Calculated properties

PtRhMo$_{2}$ [Pmmm] | PBEsol | intrinsic resistivity at 300 K 16.4 micro-ohm cm
SrPdMnGe2 [F222] | HISS (remark: doubtful) | mean atomic volume 20.3 Å3/atom
ZnCd$_{2}$Te$_{3}$ [P3m1], -0.5% (0001) biaxial strain | B3LYP | computed lowest direct band-gap energy E$_{dir}$ 1.737 eV
CuPd$_{2}$Zn [Fm$\bar{3}$m], +1.6% (110) biaxial strain | r²SCAN | density of states within about 0.2 eV of the Fermi energy 0.169 states/eV per atom | mean Fermi speed 9.874 10⁵ m/s | strain energy 5.970 meV per atom | average in-plane normal stress (+ tensile, − compressive) 4.216 GPa